B2GP-PLYP-D3(BJ)//ωB97X-D3(BJ) predicts that the gas-phase dissociation Nb(NtBu)H → Nb(NtBu) + H (remark: not checked against measurements) has a bond dissociation energy at 0 K of 2.81 eV.
r2SCAN-D4//ωB97X-D3(BJ) predicts that the gas-phase ion-pair dissociation e⁻ + AgCl(C$_{2}$H$_{4}$) → Ag(C$_{2}$H$_{4}$)⁺ + Cl⁻ + e⁻ (remark: not checked against measurements) has a thermochemical threshold energy at 0 K of 6.94 eV.
PBE0-D3(BJ) gives gaseous Cd(NMe2)2 a dipole moment of 0.48 D, a HOMO energy of -5.56 eV, a calculated HOMO-LUMO gap of 4.83 eV, a zero-point energy of 424.5 kJ/mol, a standard entropy at 298 K of 431 J/(mol K) and a harmonic wavenumber of the strongest infrared band of 2934 cm-1.
DFT (PBEsol) gives W on Ta's site in θ-TaN (P-6m2) (remark: not checked against measurements) a lowest principal value of the elastic dipole (positive if it expands the crystal) of -4.1 eV, a middle principal value of the elastic dipole (positive if it expands the crystal) of -3.4 eV and a highest principal value of the elastic dipole (positive if it expands the crystal) of -3.4 eV.
r2SCAN meta-GGA predicts that an In atom (neighbours O at 2.07, 2.08, 2.09 and 2.15 Å; nearest metal Ga at 3.12 Å; 2.27 Å from the defect) at an O vacancy (charge +1; the missing O was bonded to 3 In; nearest metals In at 2.0 Å, In at 2.3 Å, In at 2.4 Å, Ga at 3.3 Å and Ga at 3.7 Å) in InGaZnO$_{4}$ (amorphous, low density, 4.75 g/cm³) (remark: a learned potential made the glass; this form is never the stable one in HSE06) has a net s spin on the atom (in its PAW sphere) of 0.018 electrons, a net p spin on the atom (in its PAW sphere) of 0.020 electrons and a net d spin on the atom (in its PAW sphere) of 0.011 electrons.
r2SCAN + Landauer transport predicts that interstitial C at the asymmetric 104° grain boundary (2 -3 5)/(-1 0 -1) in MnP-type NiSi (site ranked 47 of 147 from the most stable by a learned potential, 0.79 solute atoms per nm²) (remark: this method missed its lab check on pure metals' clean boundaries; the solute changed the boundary's structure; may depend on the cell's size; may not be converged) has a specific resistance added to the clean boundary's of 0.050 fΩ m², a specific resistance of 1.99 fΩ m², a mean electron reflection probability (incident from the (2 -3 5) grain) of 52.6 %, a mean electron reflection probability (incident from the (-1 0 -1) grain) of 56.1 % and a Landauer conductance per area of 0.2738 ×10¹⁵ S/m².
r2SCAN on r2SCAN+rVV10 geometries gives a surface Mg atom (bonded to 5 O, and to Cl of the adsorbate; 0.2 Å above the adsorbate-free surface's top heavy atom) beside reacted HCl (split into Cl (on Mg) and H (on O)) on clean MgO(100) slab (coverage 0.71 per nm²) (remark: other products may be lower) a Bader charge of Mg (ground state) of 1.68 e and a Bader charge of Mg (with the core hole, counting its charge) of 2.25 e.
PBEsol at r2SCAN's lattice predicts that oxygen-site nitrogen in cuprite (cuprous oxide) (charge -1, Td symmetry, local vibrational mode: the only one, 3-fold degenerate) (remark: its lab check passed, but had no case like this) has a harmonic wavenumber of 693 cm-1.
DFT-LDA predicts that an anti-aligned HfS$_{2}$ bilayer in the AbC AcB registry (sites lettered from the bottom, anions in capitals, in an applied vertical field D/ε0, positive upward, atoms held fixed, steps are vacuum above minus below, without the applied field's own drop) (remark: not checked against measurements) has an electrostatic potential step at 2 V/nm of 1978.1 mV.
r2SCAN+rVV10 gives MoO2Cl2 adsorbed on a full inhibitor layer of hexamethyldisilazane (bound by SiMe3(NHSiMe3) + H* → SiC3H9* + SiC3H11N; 2.8 per nm²), less one molecule per cell, on a-SiO$_{2}$ with a surface OH coverage of 4.1 per nm² (1.45 nm² cell) (remark: not checked against measurements; one patch of a glass that a learned potential made; the slab has a lower form) a molecular adsorption energy (negative if bound) of -0.52 eV.
r2SCAN+rVV10 predicts that the reaction SiMe3(NMe2) → SiMe3* + NMe2* (dissociative adsorption) on Au(111) surface, no adsorbates or surface termination groups (1.16 nm² cell) has a Bader charge of the reacting Si atom at the transition state of 2.60 e and a Bader charge of the reacting N atom at the transition state of -1.00 e.
DFT-LDA predicts that polar Pca2₁ HfO$_{2}$ with cation-site fractions of 12.5% La and 12.5% Ta (stress-free, one quasi-random Hf24La4Ta4O64 cell, uniform polarization reversal through the tetragonal structure) (remark: not checked against measurements; the polar phase is strongly distorted; the tetragonal structure is no minimum here, so the path may pass by others) has a switching barrier of 36.6 meV per formula unit, an energy of the reversed state relative to the start, with the dopants left in place of -6.3 meV per formula unit and a spontaneous polarization (half the charge switched along c) of 53.3 μC/cm².
CCSD(T)//ωB97X-D3(BJ) predicts that gaseous WF3(OH) (name: trifluoro(hydroxo)tungsten) (remark: not checked against measurements) has a vertical ionization energy of 9.16 eV, an adiabatic ionization energy of 8.40 eV, a vertical electron affinity of 0.83 eV, an adiabatic electron affinity of 1.59 eV and an anion vertical detachment energy of 2.12 eV.
r2SCAN meta-GGA predicts that an In atom (with a share of the trapped electrons; neighbours O at 2.10, 2.19, 2.32, 2.34 and 2.47 Å; nearest metal In at 2.84 Å; 2.22 Å from the defect) at an O vacancy (charge 0; the missing O was bonded to 4 In; nearest metals In at 2.1 Å, In at 2.2 Å, In at 2.6 Å, In at 2.7 Å and Zn at 3.3 Å) in amorphous In-Zn oxide (In:Zn = 5:1) (remark: not checked against measurements; a learned potential made the glass; the structure isn't a minimum in HSE06; with the core hole its sign may differ) has an initial-state In 1s binding-energy shift (relative to its element's mean in the defect-free film) of 0.34 eV and an initial-state In 1s binding-energy shift (relative to the same atom without the defect) of 0.21 eV.
RPBE + a Boltzmann size-effect model predicts that Ni2TaAl (Fm-3m) (averaged over orientations, single crystal with fully diffuse surfaces) (remark: not checked against measurements; its bulk resistivity comes from a calculation that missed its lab check; the lattice has imaginary phonons at 295 K in one or more functionals) has a thin-film resistivity at 295 K (5 nm thick) of 74.7 μΩ cm, a thin-film resistivity at 295 K (10 nm thick) of 68.0 μΩ cm, a thin-film resistivity at 295 K (20 nm thick) of 64.8 μΩ cm and a thin-film resistivity at 295 K (50 nm thick) of 63.1 μΩ cm.
r2SCAN+rVV10//rev-vdW-DF2 predicts that solid Zn(Me)2 (molecular crystal, space group P21/c, 4 formula units per primitive cell) (remark: the same calculation in rev-vdW-DF2 missed its lab check on differences between like compounds; melting and decomposition are ignored) has a log10 of the vapor pressure in Pa (-150 °C) of -8.5, a log10 of the vapor pressure in Pa (-100 °C) of -2.2, a log10 of the vapor pressure in Pa (-50 °C) of 1.2, a log10 of the vapor pressure in Pa (25 °C) of 4.2 and a sublimation temperature at a vapor pressure of 1 Torr of 242 K.